Computed values

Crystal  Symmetry  Theory  Remark  Theoretical energy gap [eV]  experiment
tetragonal V16Bi15AsO64  #119  HSE  -  3.60  -
CuVO3  C2/c  HSE  -  1.51  -
rhombohedral AgYS2  #160  HSE  -  2.72  -
rhombohedral NbInO3  #160  HSE  -  1.30  -
ilmenite-type sodium bismuthate  -  DD-RSH-CAM with spin-orbit coupling  -  3.87  band gap 2.6 eV
La24Al7TiO48  Cm  HSE  -  1.99  -
hexagonal In2Zn4O7  #194  r²SCAN  -  1.13  -
triclinic Bi6LuLa17O36  #1  r2SCANh  -  3.71  -
tetragonal CuAg2SbS4  #82  r2SCAN+rVV10  -  0.15  -
trigonal W2LuRbO8  #164  HSE  -  6.20  -
orthorhombic Nd3TlTe2  #62  HSE  4f levels left out  0.00  -
Ge32OSe31  Pm-3m  HSE  -  0.00  -